Calculated properties

Q: What does r2SCAN+rVV10 on rescaled r2SCAN geometries give for one Cl atom captured by the Ti monovacancy in tetragonal Ti2N (P42/mnm, No. 136) (remark: not checked against measurements; the lowest interstitial has a host atom off its site, which may take a high barrier to reach; in the undisturbed crystal it would dissolve less, bind to vacancies more strongly and perhaps move faster)?
A: The log₁₀ cv for 50% Cl trapping at 100 °C (cv in vacancies per host atom) is -35.2, the log₁₀ cv for 50% Cl trapping at 400 °C (cv in vacancies per host atom) is -19.6 and the log₁₀ cv for 50% Cl trapping at 800 °C (cv in vacancies per host atom) is -12.3.

Q: What does DFT (r2SCAN) give for a Hg substitutional on In (Hg_In) in bixbyite In2O3 (Ia-3, No. 206) (6-fold O-coordinated In site, mean distance 2.19 Å, total magnetic moment 1 μB for q = 0 and 0 μB for q = -1) (remark: such values missed their lab check)?
A: The reorganization energy in charge state 0, from the optimized geometry of charge state -1 is 0.64 eV, the Huang-Rhys parameter for charge state 0, from the relaxed geometry of charge state -1 is 15, the effective vibrational quantum ħΩ at charge 0 along the generalized coordinate Q between charge states 0 and -1 is 34 meV, the reorganization energy in charge state -1, from the optimized geometry of charge state 0 is 0.75 eV, the Huang-Rhys parameter for charge state -1, from the relaxed geometry of charge state 0 is 19 and the effective vibrational quantum ħΩ at charge -1 along the generalized coordinate Q between charge states 0 and -1 is 34 meV.

Task: estimate the RPBE result for an N dangling bond (backed by two Si) near the interface of Si3N4 on GaN(1-100) (3.4 Å into the amorphous Si3N4 from interface 2, total charge 0, reaction: N• + H2 → N-H + H) (remark: one path at one site in one model; the released atom ends up bonded, not free; more than one step, with one saddle converged; not checked against measurements).
Answer: saddle-point energy relative to the neutral dangling bond and H2 at infinite separation 0.99 eV

Q: What does r2SCAN on HSE06 geometries give for the C-Ga pair (C_Al–Ga_Al) in corundum (Al2O3) (charge +2, spin 1/2, about C1 symmetry, nucleus: Ga with 5 O at 1.81 to 2.12 Å, part of the defect, 4.26 Å from the atom with the most spin)?
A: The CQ(⁶⁹Ga) is 30.7 MHz and the N↑ − N↓ in the atom's Voronoi cell is 0.000 electrons.

Task: estimate the PBE0-D3(BJ) on r2SCAN+rVV10 geometries result for the reaction Si-Si + HBr → Si-Br + H-Si of one molecule with one Si-Si bond in amorphous Si40C44H60 (SiC:H, [H] = 42 at.%) (at a representative 2.31 Å Si–Si bond, attacked Si coordinated by 1 H, 2 C and 1 Si, leaving Si by 2 C and 2 Si at 103°, 113° and 114° to the bond) (remark: barely checked against measurements; the glass is a bond-switching model; other bonds change too; probably about 0.2 eV too low, to judge by coupled cluster on molecules; the highest of 2 saddles).
Answer: ETS (vs. free gas + empty glass) 1.66 eV and Ea (from the molecule's lowest state next to the bond) 1.45 eV

Task: estimate the rev-vdW-DF2 result for the reaction IrCl(CO)3* + B* → Ir(CO)3* + BCl* on Ir(111) precovered with 21.3 B per nm² (1.03 nm² of surface per periodic cell) (remark: the search may have missed a lower arrangement of the layer).
Answer: stretched Ir-Cl bond length in the TS geometry (bond breaking) 2.68 angstrom, transition-state Cl–B distance for the bond being formed 2.42 angstrom, imaginary frequency of the transition state (magnitude, rigid slab) 197 cm^-1, net Bader charge of the adsorbate at the transition state 0.04 e and ZPE(TS) − ZPE(reactant state) -0.07 eV

Task: estimate the r2SCAN+rVV10 result for a C atom (in C5H2F6O2; bonded to 3 F and C; C-F 1.34 Å, C-C 1.52 Å) of reacted hexafluoroacetylacetone (enol) (inserted into a surface Si-Si bond) on Si(100)-(2×1) with two F atoms per dimer, one at each end (surface coverage 0.85 nm⁻²) (remark: other products may be lower).
Answer: perpendicular height above the outermost heavy atom of the adsorbate-free substrate 2.7 angstrom

Task: estimate the r2SCAN with semicore states result for an O atom (bonded to 3 Ga at 1.85 to 2.02 Å) in amorphous In-Ga-Zn oxide (In:Ga:Zn = 2:3:1) (defect-free, quenched sample 8) (remark: such values missed their lab check; a learned potential made the glass).
Answer: ¹⁷O quadrupolar coupling constant C_Q 3.41 MHz

Q: What does optB88-vdW//rev-vdW-DF2 give for CH3CH2I on I-precovered Mo(110) (5.3 I/nm²) (1.12 nm² of surface per periodic cell) (remark: the same calculation in rev-vdW-DF2 missed its lab check on clean surfaces)?
A: The E_ads (negative if bound) is -0.77 eV and the change in adsorbate binding energy from the clean surface (positive = weakened, negative = strengthened) is 0.64 eV.

Task: estimate the RPBE on r2SCAN+rVV10 geometries result for isolated Sc atom on substrate-free 1T-ZrS2 single layer with a cross-layer S vacancy pair on nearest-neighbour top and bottom sites (remark: not checked against measurements; may not be converged; the empty opening is metastable; a trap on the path costs more to leave; the highest hop lies on one face, not in the crossing).
Answer: out-of-plane migration barrier through the layer from the landing site 1.17 eV

Task: estimate the hybrid DFT (HSE06) result for V_Al near the interfaces of SiO2 on polar-terminated Al0.25Ga0.75N (5.9 Å deep in Al0.25Ga0.75N, measured from interface 1 (metal-polar (0001) face of Al0.25Ga0.75N against SiO2), 4 N neighbours) (remark: one site in one model; not converged with the cell's size; an unsure charge correction; this method missed its lab check).
Answer: defect level (-2/-3) above EV of a-SiO2 3.04 eV and E_CBM(a-SiO2) − ε(-2/-3) 4.43 eV

Task: estimate the r2SCAN+rVV10 result for the ligand transfer O* + SiF4 → O-SiF3* + F*, which hands F to a top Hf atom (originally bonded to 6 O) on clean m-HfO2(-111) (simulation cell with a 1.31 nm² cross-section parallel to the surface) (remark: the saddle covers only a later part of the step).
Answer: Bader charge of the reacting Hf atom in the activated complex 2.77 e, Bader charge of the reacting O atom in the activated complex -1.55 e, Bader charge of the reacting Si atom in the activated complex 3.37 e and Bader charge of the reacting F atom in the activated complex -0.76 e

Q: What does DFT (r2SCAN) give for Mg on Hf's site next to Ti on Hf's site in HfZrO4 (Pc) (polar orthorhombic phase, Hf and Zr in alternate (001) planes, charge -2, atom: O with 1 Ti at 1.80 Å, 1 Zr at 2.21 Å and 1 Mg at 2.30 Å, 1.8 Å from the defect)?
A: The O Bader charge q (ground state) is -1.21 e and the Δq_Bader(O) relative to the pristine bulk is 0.11 e.

Q: What does rev-vdW-DF2 give for H in place of one Si atom 2.7 Å below the Si-terminated IrSi(011) surface (axes b < a < c) (remark: this method missed its lab check on pure metals)?
A: The E_sub(H_Si), references ½ H2 gas and solid Si is 2.78 eV.

Task: estimate the DFT-PBEsol result for the band of the O-H stretch of hydrogen-bonded OH bonded to Si (one mode per cell) at the reacting site after the step O-HfBr3* + H2S → O-HfBr2(SH)* + HBr (earlier: HfBr4 binds at O-H and loses Br as HBr) on α-cristobalite SiO2(101) with a single-silanol density of 4.9 nm⁻² (cell covering 1.6 square nanometres) (remark: the product may have lower forms).
Answer: avg. bond length (stretching bonds) 0.999 angstrom

Task: estimate the result of a mean-field microkinetic model on rev-vdW-DF2 (worse than guessing on published processes) for thermal ALD of HfN on Hf/N-terminated HfN(100) from HfCl4, then H2, then NH3 (doses: 10 Pa for 2 s then 100 Pa for 10 s then 100 Pa for 10 s, with 5 s purges) (remark: this model missed its lab check; the model lacks some of a nitride's states, so a lack of growth may be false; no growth of HfN; that may be false, as this functional puts deposition too far uphill).
Answer: net Hf loading per cycle at T = 100 °C 0.00 atoms/nm², net N loading per cycle at T = 100 °C 0.023 atoms/nm², net Hf loading per cycle at T = 200 °C 0.00 atoms/nm², net N loading per cycle at T = 200 °C 0.00 atoms/nm², net Hf loading per cycle at T = 300 °C 0.00 atoms/nm² and net N loading per cycle at T = 300 °C 0.00 atoms/nm²

Q: What does hybrid DFT (HSE06) give for the Ag-vacancy pair (Ag_Zn–V_O) in ZnO (charge +2, spin 1/2, about Cs symmetry, nucleus: O with 4 Zn at 1.96 to 1.97 Å, 5.19 Å from the atom with the most spin)?
A: The isotropic ¹⁷O HFCC is -2.15 MHz, the ¹⁷O dipolar hyperfine coupling T (A∥ = a_iso + 2T) is -1.97 MHz, the ¹⁷O nuclear quadrupole coupling e²Qq/h is -0.64 MHz, the EFG asymmetry parameter η is 0.22, the N↑ − N↓ in the atom's Voronoi cell is 0.011 electrons and the l = 1 component of the spin population in the atom's PAW sphere is 0.010 electrons.

Q: What does HSE06 ΔSCF on r2SCAN+rVV10 geometries give for a C atom (in C2H6N; bonded to 3 H and N; C-N 1.46 Å) of reacted SiH(NMe2)3 (split into C4H12N2Si (on Ga and O), H (on Ga) and C2H6N (on Ga)) on bare β-Ga2O3(010) (coverage 0.73 per nm²) (remark: not checked against measurements; the surface is metastable, as it has a lower form; other products may be lower)?
A: The chemical shift ΔEb of the C 1s core level relative to C with 3 H and one N as bonded neighbours in an isolated HSi(NMe2)3 molecule is -0.65 eV.

Q: What does PBE0-D3(BJ)/SMD//B3LYP-D4 give for Ge-Ge bond cleavage by F⁻ in the germanium cluster model Ge(GeH3)(OH)2-GeH3 in water (1 further explicit water, etchant at 1 mol/L, associative path) (remark: this method missed its lab check; the change with temperature is unreliable; with so few waters the barrier may be far off; ωB97M-V's barriers for Ge and SiGe are far above those from measured etch rates)?
A: The log10 of the reaction rate per bond in 1/s from the Eyring equation at 80 °C with 1 M etchant is 0.3.

Task: estimate the DFT (r2SCAN) result for cleavage on the (010) plane of Cu3Sn (Pmmn) (D0a structure, axes b < c < a, cut between atomic planes 2.14 Å apart, with Cu and Sn outermost on both sides).
Answer: rigid decohesion energy at an opening of 1.05 Å 1.427 J/m^2, rigid decohesion energy at an opening of 1.4 Å 1.747 J/m^2, rigid decohesion energy at an opening of 1.9 Å 1.998 J/m^2, rigid decohesion energy at an opening of 2.6 Å 2.161 J/m^2, rigid decohesion energy at an opening of 3.6 Å 2.232 J/m^2 and unrelaxed cleavage energy at full separation 2.257 J/m^2

Task: estimate the DFT-PBEsol result for interstitial Cu at the Σ3 (111)[1-10] symmetric tilt grain boundary in rock-salt TiN (one solute atom per 0.70 nm²) (remark: not checked against measurements; the fracture surfaces are metastable).
Answer: Rice-Wang change in work of separation per solute atom, solute at its most stable site on either fracture surface (negative if embrittling) -7.78 eV

Task: estimate the transition-state theory on r2SCAN+rVV10 result for a single W adatom on Cu(111) with 0.25 ML Mg substituted into the top layer (remark: not checked against measurements; functionals disagree on its spin; the added element's arrangement is assumed; the prefactor is assumed, and may be tenfold off).
Answer: rate per path of the adatom exchange mechanism with a surface-layer atom at 25 °C 0.017 s⁻¹, rate per path of the adatom exchange mechanism with a surface-layer atom at 100 °C 12 s⁻¹, rate per path of the adatom exchange mechanism with a surface-layer atom at 250 °C 21000 s⁻¹ and rate per path of the adatom exchange mechanism with a surface-layer atom at 400 °C 1.3e+06 s⁻¹

Task: estimate the LAK on r2SCAN geometries result for an O atom (bonded to 3 In and 1 Zn at 2.09 to 2.21 Å) in amorphous In-Zn-O with In:Zn = 2:1 (quenched sample no. 5, free of defects) (remark: such values missed their lab check; a learned potential made the glass).
Answer: ¹⁷O quadrupolar coupling constant C_Q 2.40 MHz

Q: What does DD-PBE0 on HSE06 geometries give for F on C's site next to Sc on Si's site in 4H-SiC (P63mc) (4H polytype, charge -1, spin 1/2, on the hexagonal site of Si and the quasi-cubic site of C, about Cs symmetry, nucleus: Sc with 1 F at 2.02 Å and 3 C at 2.13 to 2.17 Å, part of the defect and with the most spin) (remark: transition-metal guests' couplings missed their lab check)?
A: The ⁴⁵Sc isotropic hfc constant is 15.6 MHz and the axial anisotropic part b of the scandium-45 hyperfine tensor (A∥ = a + 2b) is 24.0 MHz.

Q: What does r2SCAN+rVV10 give for the reaction C2H5* → C2H5(g) (desorption of a radical) at a surface Al atom on otherwise clean AlAs(110) surface (with a bare neighbouring As atom, 1.36 nm² surface cell)?
A: The length of the Al-C bond before it breaks is 1.96 angstrom.

Q: What does DD-PBE0 on HSE06 geometries give for a Li substitutional on Al (Li_Al) in AlN (charge +1, spin 3/2, about C3v symmetry, nucleus: N with 4 Al at 1.87 to 1.94 Å, 3.13 Å from the atom with the most spin)?
A: The a_iso(¹⁴N) is 0.48 MHz, the ¹⁴N anisotropic hyperfine constant b (A∥ = a + 2b) is 0.26 MHz, the ¹⁴N nuclear quadrupole coupling constant is 0.29 MHz and the N↑ − N↓ in the atom's Voronoi cell is 0.026 electrons.

Task: estimate the optB86b-vdW on r2SCAN geometries result for Zn on B's site in TaB2 (P6/mmm) (remark: not checked against measurements).
Answer: dissolution energy of Zn with elemental bulk Zn and B as reference states 2.74 eV

Task: estimate the r2SCAN+rVV10//rev-vdW-DF2 result for CoH adsorbed on Co/Si-terminated CoSi2(110) (remark: the same calculation in rev-vdW-DF2 missed its lab check).
Answer: formation energy from bulk Co and gaseous H2 -1.30 eV

Q: What does binary-encounter-Bethe (BEB) theory on G0W0 levels//ωB97X-D3(BJ) give for gaseous PhCOOH (name: benzoic acid) (remark: not checked against measurements)?
A: The electron-impact TICS at 10 eV is 0.108 Å², the electron-impact TICS at 12 eV is 0.788 Å², the electron-impact TICS at 15 eV is 2.45 Å², the electron-impact TICS at 20 eV is 6.14 Å², the electron-impact TICS at 30 eV is 12.0 Å² and the electron-impact TICS at 50 eV is 17.1 Å².

Q: What does DFT (r2SCAN) give for substitutional Pd on the Cu site in amorphous Cu50Zr50 (sample mean, one value per site) (remark: this method missed its lab check; a learned potential made the glass; some hops end in hardly any well; sites were chosen for an easy hop of the host's atom)?
A: The activation energy of the vacancy hop relative to that of Cu itself (difference in barriers minus vacancy binding) is -0.23 eV.

Q: What does DFT (r2SCAN) give for an extra Fe atom in organosilicate glass (SiCOH) with CH2 as a quarter of its bridges (charge +1, mean over cells' lowest sites) (remark: this method missed its lab check; the glass is a bond-switching model)?
A: The minimum interatomic distance to Fe is 1.96 angstrom.

Q: What does DFT (r2SCAN) give for an O atom (bonded to 1 In and 3 Zn; 3.39 Å from the defect) at an O vacancy (charge +2; the missing O was bonded to 4 Zn; nearest metals Zn at 1.9 Å, Zn at 2.0 Å, Zn at 2.2 Å, Zn at 2.5 Å and Zn at 3.4 Å) in amorphous 1:1:4 indium-gallium-zinc oxide (remark: such values missed their lab check; a learned potential made the glass; includes a lasting rearrangement of the glass)?
A: The ¹⁷O quadrupolar coupling constant C_Q is -1.79 MHz and the EFG asymmetry parameter η is 0.18.